{"formula": "PtP2S6", "sg": "C2, no. 5", "xc": "r²SCAN+rVV10 and r²SCAN", "elastic constant C46 [GPa]": -0.8}
{"formula": "Sc3InS6", "sg": "R3, no. 146", "xc": "r2SCAN meta-GGA", "elastic constant C15 [GPa]": -3.7}
{"formula": "lithium formate monohydrate (CH3LiO3)", "xc": "r²SCAN+rVV10 and r²SCAN", "elastic constant C11 [GPa]": 50.0, "elastic constant C12 [GPa]": 13.1, "elastic constant C13 [GPa]": 34.4, "elastic constant C22 [GPa]": 25.1, "elastic constant C23 [GPa]": 12.6, "elastic constant C33 [GPa]": 52.8}
{"formula": "Zn3Al2SeS5", "sg": "R3, no. 146", "xc": "r2SCAN meta-GGA", "elastic constant C11 [GPa]": 86.2, "elastic constant C12 [GPa]": 33.3, "elastic constant C13 [GPa]": 31.3, "elastic constant C33 [GPa]": 125, "elastic constant C44 [GPa]": 27.2, "elastic constant C14 [GPa]": 0.2}